Simulation summary

According to HSE06 (partly with r²SCAN force constants) + T-matrix and Boltzmann transport, a Cu_i center in corundum-type gallia (charge state +1, free-carrier scattering neglected, directionally averaged) (remark: the same calculation in r2SCAN missed its lab check on dopants that give free carriers; the defect's scattering is probably a little low; rough, as an atom is too loosely held to be harmonic) has a concentration of defects at which the phonon thermal conductivity at 300 K falls by 10% of 4.6e+19 cm^-3 and a concentration of defects at which the phonon thermal conductivity at 300 K falls by 50% of 8.7e+20 cm^-3.
According to HSE06 on r²SCAN geometries, an O atom (bonded to 2 In and 2 Zn; 2.59 Å from the defect) at interstitial H (charge -1; as H on metal; nearest metals Zn at 1.7 Å, Zn at 1.7 Å, Zn at 2.1 Å, In at 3.4 Å and Zn at 3.5 Å) in amorphous In-Zn mixed oxide with a molar In-to-Zn ratio of 1:1 (remark: such values missed their lab check; a learned potential made the glass; usually not the lowest form at this charge; includes a lasting rearrangement of the glass) has a nuclear quadrupole coupling constant C_Q of ¹⁷O of -3.41 MHz.